Compound, Space group, Theory, Theoretical E_gap [eV], experiment
SnTaS2, P63/mmc, vdW-DF3-opt2, 0.00, "band gap = 0 eV (a metal, no gap)"
CsK2Au3Sb2, R-3m, r²SCAN+rVV10, 1.09, -
K2NbVO6, R3m, HSE06 hybrid DFT, 3.45, -
NaCuO2, C2/m, HSE06 hybrid DFT, 2.52, -